Simulation summary

Formula & Space group & Case & Functional & Remark & Result & experimental value \\
\hline
Be12SiB6 & Pmm2 & - & r²SCAN & - & contrast of the reflectance between polarisations at 633 nm 10 points; redness a* less yellowness b* 53 & - \\
orthorhombic AlLuO$_{3}$ & - & (001) face & r²SCAN & - & surface energy 1.88 J/m2 & - \\
OTl$_{2}$ & P$\bar{3}$m1, trigonal & - & HSE06+D3 & - & calculated least direct gap 1.04 eV; density 10.69 g/cm³; energy above competing phases -43 meV/atom & OTl2 (R-3m): density 10.45 g/cm³ \\
Bi$_{3}$O$_{11}$Rh$_{3}$ & Pn$\bar{3}$, cubic & gap: HSE06, wavelength: 248, period: 100, width: 30, height: 150 & Meep, on r2SCAN & - & wire-grid extinction ratio at 248 nm 50.1 dB; wire-grid transmittance at 248 nm 40 % & - \\
B$_{3}$BeNZr$_{3}$ & R3m, rhombohedral & - & r²SCAN & - & volume 11.2 Å³/atom & - \\
CdMgS$_{2}$ & R3m, rhombohedral & (01$\bar{1}$8) face & r2SCAN+rVV10 & - & surface energy 0.67 J/m2 & - \\
rutile HfO2 & P42/mnm & temperature: 300 & r²SCAN & - & lattice thermal conductivity along c at 300 K by the Boltzmann equation in r2SCAN 34.45 W/(m K); ratio of the lattice thermal conductivity to the linear expansion at 300 K in r2SCAN 9.49 MW/m & HfO2 (phase not stated): thermal conductivity 1.67 W/(m K) (311 K) \\
In$_{2}$YZr$_{3}$ & P4/mmm, tetragonal & - & a learned potential, on a structure that the potential relaxed and DFT didn't & - & volume by a learned potential, on a structure that it relaxed and DFT didn't 23.42 Å³ per atom; formation energy by a learned potential, on a structure that it relaxed and DFT didn't -0.319 eV per atom; energy above rivals by a learned potential, on a structure that it relaxed and DFT didn't 73 meV per atom & - \\
Mo$_{7}$O$_{30}$Sm$_{7}$ & P$\bar{1}$, triclinic & - & r2SCAN+U & - & bulk modulus 96 GPa & - \\
AuLiSe & P4/nmm, tetragonal & - & r2SCAN+D4 & - & volume 19.0 Å³/atom & - \\
CoMnO2 & I-42d & - & r2SCAN+U & - & bulk modulus 131 GPa & - \\
TcTi$_{3}$Zr$_{5}$ & R3, rhombohedral & spin-orbit: if heavy & isotropic Eliashberg theory in r2SCAN & - & superconducting temperature by isotropic Eliashberg theory 8.0 K & - \\
CdF$_{6}$HgRb & F$\bar{4}$3m, cubic & - & r²SCAN & - & root-mean-square Fermi velocity 4.16 10⁵ m/s; plasma frequency along a 2.70 eV; plasma frequency along b 2.70 eV; plasma frequency along c 2.70 eV & - \\
Al$_{3}$B$_{8}$Li & P6/mmm, hexagonal & - & r²SCAN & - & density 2.82 g/cm³; energy above competing phases 34 meV/atom; cohesive energy 5.29 eV/atom; states at Fermi level 0.12 per eV per atom & - \\
K$_{2}$S$_{4}$Si & C2/c, monoclinic & - & r²SCAN & - & formation energy -1.10 eV/atom & - \\
Li$_{3}$Mn$_{3}$Sn$_{2}$ & P$\bar{3}$m1, trigonal & - & r2SCAN+DMFT at 600 K with a fixed double counting, paramagnetic, with an assumed rate for phonons & - & resistivity at 600 K by DMFT 273 μΩ cm; paramagnet's Seebeck coefficient at 600 K by DMFT 11 μV/K & - \\
Ge$_{2}$Sc$_{3}$Se$_{3}$ & I4/mmm, tetragonal & - & r²SCAN & - & density 5.20 g/cm³; energy above competing phases 45 meV/atom; cohesive energy 4.86 eV/atom; states at Fermi level 0.31 per eV per atom & - \\
NiO$_{2}$Pd & Pmmm, orthorhombic & temperature: 300, mass of: O, mass: 32.0 & Boltzmann equation in r2SCAN+U, with O's mass set to 32 & without scattering by electrons & mean lattice thermal conductivity at 300 K by the Boltzmann equation in r2SCAN+U, with one element's mass changed 66.76 W/(m K); lattice thermal conductivity in its best direction at 300 K by the Boltzmann equation in r2SCAN+U, with one element's mass changed 82.35 W/(m K); lattice thermal conductivity in its worst direction at 300 K by the Boltzmann equation in r2SCAN+U, with one element's mass changed 57.78 W/(m K); ratio of the best direction's lattice thermal conductivity to the worst's at 300 K by the Boltzmann equation in r2SCAN+U, with one element's mass changed 1.43; mean lattice thermal conductivity with one isotope of each element at 300 K by the Boltzmann equation in r2SCAN+U, with one element's mass changed 71.36 W/(m K); lattice thermal conductivity along a at 300 K by the Boltzmann equation in r2SCAN+U, with one element's mass changed 82.35 W/(m K) & - \\
CdZnSn2Sb4 & I-4 & - & r2SCAN+rVV10 & - & volume 32.7 Å³/atom & - \\
AlLaN$_{2}$ & I$\bar{4}$2d, tetragonal & - & at 0 K, r2SCAN & - & largest clamped Pockels coefficient r 5.35 pm/V; largest clamped n³r over the permittivity along the field 4.12 pm/V; clamped n³r in the best direction 97.7 pm/V & - \\
LaSTe & P4/nmm, tetragonal & - & r2SCAN, for the best-conducting or the mean polarisation & above a zero of ε1 at 2.47 eV that is too damped to count & energy of the lowest plasmon for the best-conducting or the mean polarisation 10.98 eV & - \\
Cs$_{3}$CuO$_{3}$ & P2$_{1}$/c, monoclinic & - & r2SCAN+U & - & volume 22.9 Å³/atom & - \\
Ag$_{2}$BeO$_{4}$Si & I$\bar{4}$, tetragonal & temperature: 300 & HSE & - & lattice thermal conductivity along c at 300 K by the Boltzmann equation in HSE06 2.90 W/(m K) & - \\
Zn2SiSe4 & I-4 & - & r2SCAN+rVV10 & - & net magnetic moment 0.00 μB/atom & - \\
BiF$_{16}$KO$_{4}$Ta$_{4}$ & Pnn2, orthorhombic & - & r2SCANh & - & calculated band gap with spin-orbit coupling 4.63 eV; density 5.17 g/cm³; energy above competing phases 49 meV/atom & - \\
La$_{8}$NiRh$_{5}$ & I$\bar{4}$, tetragonal & - & r²SCAN & - & density 7.73 g/cm³; energy above competing phases 1 meV/atom; cohesive energy 5.18 eV/atom; states at Fermi level 0.62 per eV per atom & - \\
B$_{3}$NaSe$_{5}$ & Pna2$_{1}$, orthorhombic & - & r²SCAN & - & density 3.65 g/cm³; energy above competing phases 56 meV/atom; cohesive energy 3.97 eV/atom & - \\
SrCa3Ga2Si6 & P3m1 & - & r²SCAN & - & calculated band gap 0.00 eV & - \\
Nb$_{3}$O$_{6}$Zr & P6$_{3}$22, hexagonal & - & HSE & - & calculated band gap 0.00 eV & - \\
Na2BiSbSe4 & P21/m & - & r²SCAN & without LO-TO splitting & highest zone-center phonon frequency 188 cm-1 & - \\
AgAlBe$_{3}$O$_{5}$ & R3m, rhombohedral & - & r²SCAN & - & bulk modulus 203 GPa & - \\
Ba$_{2}$C$_{7}$N$_{2}$ & P$\bar{3}$m1, trigonal & - & r²SCAN & - & spin polarisation of the current, negative for the minority spin 0.00 %; lowest plasma frequency of any direction 0.71 eV; highest plasma frequency of any direction 4.60 eV; resistivity times mean free path 30.9 10⁻¹⁶ Ω m²; resistivity times mean free path, along the best axis 21.2 10⁻¹⁶ Ω m²; resistivity times mean free path, along the worst axis 380.9 10⁻¹⁶ Ω m² & - \\